First-principles data

MgSnAs$_{2}$ in R3m, no. 160; SevenNet-l3i5 (machine-learned potential); elastic constant C44: 10.77 GPa
CeZrO2S2 in R3m; SevenNet-l3i5+D3(BJ) (machine-learned potential); elastic constant C44: 4.70 GPa; Poisson's ratio (Hill average): 0.339
HfNbN$_{2}$ in P$\bar{6}$m2, no. 187; PET-OMAD-S (machine-learned potential); elastic constant C44: 126.7 GPa; Poisson's ratio (Hill average): 0.276; longitudinal speed of sound in a polycrystal: 6.270 km/s; transverse speed of sound in a polycrystal: 3.486 km/s; elastic Debye temperature: 521.6 K
copper gallium diselenide (CuGaSe$_{2}$) in P$\bar{4}$m2, no. 115; GGA-PBEsol (remark: doubtful); elastic constant C44: 41.58 GPa; Poisson's ratio (Hill average): 0.320; longitudinal speed of sound in a polycrystal: 4.420 km/s; transverse speed of sound in a polycrystal: 2.275 km/s; elastic Debye temperature: 272.9 K [experiment: CuGaSe2 (chalcopyrite, I-42d): Debye temperature = 275 K]